Computed values

| Formula | System | Theory | Remark | Net s spin on the atom (in its PAW sphere) [electrons] | Net p spin on the atom (in its PAW sphere) [electrons] |
|---|---|---|---|---|---|
| amorphous InGaZnO₄ | O atom (neighbours Zn at 1.93 Å (which has 4 O), In at 2.13 Å (5 O), In at 2.13 Å (5 O), Zn at 2.40 Å (6 O); 2.49 Å from the defect) at an O vacancy holding two H (charge +1; as two H on metals; the missing O was bonded to 1 Ga and 3 Zn; nearest metals Zn at 1.8 Å, Zn at 1.9 Å, Zn at 2.6 Å, Ga at 3.1 Å and In at 3.4 Å) | r²SCAN | a learned potential made the glass; the structure isn't a minimum in HSE06; this form is never the stable one in HSE06 | 0.003 | 0.094 |